| Compound | Space group | System | Method | Remark | Result |
|---|---|---|---|---|---|
| W substituting for Mo at the (112)[1-10] symmetric tilt grain boundary in C11b MoSi2 | - | 2.44 solute atoms per nm² | DFT-r2SCAN | the solute's site lies off the boundary plane | shortest W-Si distance 2.59 Å; Bader charge of the W solute 0.32 e; expansion normal to the boundary, relative to the clean one 0.00 Å |
| WSi<sub>2</sub> | I4/mmm | C11b lattice, tensile axis [001], 8 GPa isotropic pressure maintained, all other σ<sub>ij</sub> relaxed, σ and ε taken from the pressurized state | DFT-r2SCAN | past the first instability in r2SCAN | shortest W-Si distance (among the unstrained crystal's neighbours, at the highest stress) 2.6 Å; longest W-Si distance (among the unstrained crystal's neighbours, at the highest stress) 3.11 Å; shortest Si-Si distance (among the unstrained crystal's neighbours, at the highest stress) 2.75 Å; longest Si-Si distance (among the unstrained crystal's neighbours, at the highest stress) 2.86 Å |